{"compound": "W2Se3Te", "space_group": "C2/m", "method": "PBE+D3(BJ)", "average spacing between adjacent layers [angstrom]": 6.552}
{"compound": "GeSi4", "space_group": "C2/m", "system": "(001) surface, 8.3 Å film, hydrogen-capped", "method": "DFT-PBE", "calculated energy band gap [eV]": 1.51, "experimental value": "Si0.8Ge0.2 (alloy, amorphous): optical gap = 1.62 eV (film, hydrogenated (a-Si1-xGex:H), glow discharge)"}